First-principles data

formula, space group, system, theory, lattice constant a [Å], lattice constant b [Å], lattice constant c [Å], density [g/cm³], mean distance to the nearest neighbour [Å], shortest distance from Si to its first shell of neighbours [Å]
CrMoSi2, "P21, #4", -1.6% biaxial strain in the (001) plane, PBEsol, 4.627, 4.646, 4.763, 6.621, 2.350, 2.303